First-principles data

compound, space group, system, theory, remark, work function Φ [eV]
tetragonal Hf2PdCu2, P4/mbm, "(100) surface, 10.2 Å film", r2SCAN+D3(BJ)-ATM, -, 3.72
YZrN2, P4/mmm, "(110) surface, 4.7 Å film", HSE, doubtful, 2.38
tetragonal HfPt8, I4/mmm, "(100) surface, 8.4 Å film", GGA-PBEsol, -, 5.40
tetragonal Sc4BBi2, I4/mmm, "(001) surface, 15.0 Å film", GGA-PBEsol, -, 3.07
SnAsTe3, -, "Pb substitutional on As (Pb_As) in a sheet, 1 in 7", GGA-PBEsol, doubtful, 4.89
cubic MgRhCuSn, F-43m, "(110) surface, 4.4 Å film", BEEF-vdW, -, 3.90
WRh3, P63/mmc, "(10-10) surface, 14.1 Å film", r2SCAN+SOC, -, 4.85
tetragonal Nb5W3, P4/mmm, "(110) surface, 9.1 Å film", r2SCAN+SOC, -, 4.59
hexagonal MnAu3, P6_3/mmc, "(0001) surface, 11.7 Å film", rev-vdW-DF2, not the ground state, 5.09
monoclinic SrAgVTe3, P2_1/m, "(100) surface, 7.6 Å film", DFT-LDA, -, 4.72
rhombohedral Au2Sn3, R-3c, "(10-11) surface, 5.9 Å film", GGA-PBEsol, -, 4.31
HfVGa, -, "(100)-oriented film, about 9 Å thick (on the ordered crystal's own axes)", r²SCAN, -, 3.97
rhombohedral ordered AlP0.5Sb0.5, R3m, "(11-20) surface, 6.2 Å film", GGA-PBEsol, -, 5.10
NbMoS2Se2, -, "P substituting for S (next to 1 Mo and 2 Nb) in a sheet, 1 in 12", GGA-PBEsol, doubtful, 5.50
hexagonal Ta2Fe3Ga, P6_3/mmc, "(10-10) surface, 8.3 Å film", HSE, -, 4.23
cubic V3Ru, Fm-3m, "(110) surface, 8.4 Å film", GGA-PBEsol, -, 4.78
tetragonal Ag3Cu2, P4mm, "(110) surface, 8.1 Å film", GGA-PBEsol, -, 4.55
Ir8Cu, I4/mmm, "(100) surface, 12.1 Å film", HISS, -, 4.59
tetragonal HfNi2Cu, I4/mmm, "(100) surface, 7.5 Å film", mBEEF, -, 4.16
monoclinic Au3Sn2Sb2, C2/m, "(110) surface, 8.1 Å film", HSE, -, 4.39
tetragonal Co2PtAl3, P4/mmm, "(101) surface, 10.7 Å film", optB86b-vdW, -, 4.19
FePd8, I4/mmm, "(100) surface, 8.2 Å film", HSE, -, 4.50
WCo3, -, "(100)-oriented film, about 8 Å thick ({0001} on the underlying hexagonal axes), with Ir for the outermost Co", HSE, doubtful, 5.27
RhPd2In6, P-3m1, "(11-20) surface, 6.7 Å film", MGGAC, -, 4.41